DFT results

r²SCAN predicts that Ir9 Ta1 V2 (P4/mmm, tetragonal) has a ΔHf of -0.59 eV/atom. r2SCAN+D4 predicts that S1 Sb1 (P3̄m1, trigonal) (ε_biax = -1% in the (0001) plane) has a volume per atom of 25.8 Å³ per atom.